First-principles data

When a C atom (in a molecule with no bond to the surface; bonded to 2 C and Si) of intact adsorbed SiPh(OMe)3 on β-Si3N4(0001) with 6.0 NH2 and 6.0 NH per nm² (coverage 0.67 per nm²) is calculated with r2SCAN ΔSCF on r2SCAN+rVV10 geometries (remark: its lab check passed, but had no case like this; less sure, as electrons probably drifted into a level that the hole pulls down), the C 1s binding energy (referenced to the vacuum level of the adsorbate-free surface, calibrated to one measured line) is 288.88 eV.

When an ordered monolayer of the phosphonic acid C4H11O3P (R-PO(OH)2 → RPO3* + H2, R = butyl) on unmodified tantalum (110) (surface density 3.72 molecules per nm², 2 in each cell) is calculated with r2SCAN+rVV10 on rev-vdW-DF2 geometries (remark: this kind of calculation missed its lab check; such changes were mostly too negative), the work-function modification Δϕ due to the coating is -2.85 eV.